We ran r²SCAN+SOC on valence-band holes in rock-salt yttrium monoantimonide [Fm-3m] (remark: The undoped crystal's own electrons and holes change the coefficient by 10 μV/K or more up to 10²¹ per cm³ at 300 K, up to 10²¹ at 600 K and up to 10²¹ at 900 K, and the second set's often at heavier doping and lower temperature too. Those values, of which some even have their sign reversed, hang on the overlap, and on giving electrons and holes the same relaxation time. r2SCAN can close a real gap. HSE06 gives these bands no gap) and found that its highest power factor over relaxation time (300 K) is 0.18 ×10¹⁰ W/(m K² s), its highest power factor over relaxation time (600 K) is 0.89 ×10¹⁰ W/(m K² s) and its highest power factor over relaxation time (900 K) is 1.9 ×10¹⁰ W/(m K² s). We ran HSE06+SOC on valence-band holes in pyrite-type GeN2 [Pa-3] and found that its highest power factor over relaxation time (300 K) is 22 ×10¹⁰ W/(m K² s), its highest power factor over relaxation time (600 K) is 53 ×10¹⁰ W/(m K² s) and its highest power factor over relaxation time (900 K) is 90 ×10¹⁰ W/(m K² s). When holes in Hg2CdSe3 [Cc] is calculated with r²SCAN+SOC (remark: The undoped crystal's own electrons and holes change the coefficient by 10 μV/K or more up to 10¹⁹ per cm³ at 300 K, up to 10²⁰ at 600 K and up to 10²⁰ at 900 K, and the second set's often at heavier doping and lower temperature too. Those values, of which some even have their sign reversed, hang on the gap, and on giving electrons and holes the same relaxation time. r2SCAN can close a real gap), the highest power factor over relaxation time (300 K) is 8.4 ×10¹⁰ W/(m K² s), the highest power factor over relaxation time (600 K) is 27 ×10¹⁰ W/(m K² s) and the highest power factor over relaxation time (900 K) is 47 ×10¹⁰ W/(m K² s). We ran r²SCAN+SOC on holes in SrMg2Bi2 [P-3m1] (remark: The undoped crystal's own electrons and holes change the coefficient by 10 μV/K or more up to 10¹⁸ per cm³ at 600 K and up to 10¹⁹ at 900 K, and the second set's often at heavier doping and lower temperature too. Those values hang on the gap, and on giving electrons and holes the same relaxation time. r2SCAN usually makes a gap too narrow. HSE06 gives these bands a gap of 0.50 eV) and found that its highest power factor over relaxation time (300 K) is 3.9 ×10¹⁰ W/(m K² s), its highest power factor over relaxation time (600 K) is 11 ×10¹⁰ W/(m K² s) and its highest power factor over relaxation time (900 K) is 19 ×10¹⁰ W/(m K² s). When electrons in CdSiAsP [Cc] is calculated with r²SCAN+SOC, the highest power factor over relaxation time (with a coefficient of at least 100 microvolt per K, 300 K) is 2.7 ×10¹⁰ W/(m K² s) and the highest power factor over relaxation time (with a coefficient of at least 100 microvolt per K, 600 K) is 43 ×10¹⁰ W/(m K² s). We ran r²SCAN+SOC on n-type carriers in tungstenite (tungsten disulphide) [P6_3/mmc] (remark: The undoped crystal's own electrons and holes change the coefficient by 10 μV/K or more up to 10¹⁸ per cm³ at 900 K, and the second set's often at heavier doping and lower temperature too. Those values hang on the gap, and on giving electrons and holes the same relaxation time. r2SCAN usually makes a gap too narrow. HSE06 gives these bands a gap of 1.51 eV) and found that its highest power factor over relaxation time (with a coefficient of at least 100 microvolt per K, 300 K) is 22 ×10¹⁰ W/(m K² s). When valence-band holes in K2AgP [Cmcm] is calculated with HSE06+SOC, the highest power factor over relaxation time (300 K) is 12 ×10¹⁰ W/(m K² s), the highest power factor over relaxation time (600 K) is 23 ×10¹⁰ W/(m K² s) and the highest power factor over relaxation time (900 K) is 32 ×10¹⁰ W/(m K² s). When valence-band holes in La2NCl3 [Ibam] is calculated with r²SCAN+SOC, the highest power factor over relaxation time (300 K) is 6.6 ×10¹⁰ W/(m K² s), the highest power factor over relaxation time (600 K) is 14 ×10¹⁰ W/(m K² s) and the highest power factor over relaxation time (900 K) is 15 ×10¹⁰ W/(m K² s). We ran r²SCAN+SOC on valence-band holes in SbS2 [C2/m] (remark: The undoped crystal's own electrons and holes change the coefficient by 10 μV/K or more up to 10¹⁹ per cm³ at 900 K, and the second set's often at heavier doping and lower temperature too. Those values hang on the gap, and on giving electrons and holes the same relaxation time. r2SCAN usually makes a gap too narrow. HSE06 gives these bands a gap of 1.34 eV) and found that its highest power factor over relaxation time (300 K) is 32 ×10¹⁰ W/(m K² s), its highest power factor over relaxation time (600 K) is 65 ×10¹⁰ W/(m K² s) and its highest power factor over relaxation time (900 K) is 81 ×10¹⁰ W/(m K² s). When holes in Ta2Rh2GaSb [I-42d] is calculated with HSE06+SOC, the highest power factor over relaxation time (with a coefficient of at least 100 microvolt per K, 300 K) is 7.3 ×10¹⁰ W/(m K² s). We ran r²SCAN+SOC on electrons in Cu2C3N3H3I2 [Cmc21] (remark: The undoped crystal's own electrons and holes change the coefficient by 10 μV/K or more up to 10¹⁹ per cm³ at 900 K, and the second set's often at heavier doping and lower temperature too. Those values, of which some even have their sign reversed, hang on the gap, and on giving electrons and holes the same relaxation time. r2SCAN usually makes a gap too narrow. HSE06 gives these bands a gap of 2.00 eV) and found that its highest power factor over relaxation time (300 K) is 6.9 ×10¹⁰ W/(m K² s), its highest power factor over relaxation time (600 K) is 9.4 ×10¹⁰ W/(m K² s) and its highest power factor over relaxation time (900 K) is 9.4 ×10¹⁰ W/(m K² s). We ran r²SCAN+SOC on valence-band holes in SbTeI (antimony telluride iodide) [C2/m] (remark: The undoped crystal's own electrons and holes change the coefficient by 10 μV/K or more up to 10¹⁹ per cm³ at 900 K, and the second set's often at heavier doping and lower temperature too. Those values hang on the gap, and on giving electrons and holes the same relaxation time. r2SCAN usually makes a gap too narrow. HSE06 gives these bands a gap of 1.04 eV) and found that its highest power factor over relaxation time (300 K) is 8.1 ×10¹⁰ W/(m K² s), its highest power factor over relaxation time (600 K) is 24 ×10¹⁰ W/(m K² s) and its highest power factor over relaxation time (900 K) is 43 ×10¹⁰ W/(m K² s).